Computed values

formula	theory	nearest-neighbor Cu distance at the lowest-energy site [Å]	h_ad at the global-minimum site (zero at the clean surface's outermost atom) [Å]	Bader charge in the ground-state adsorption site [e]	abs(m_s) of the adatom from Hirshfeld partitioning, lowest-energy adsorption site [μB]	relative energy of the hcp site with respect to the fcc site [eV]
Na_1 on Cu(111)	r2SCAN+rVV10	2.85	2.44	0.83	0.00	0.001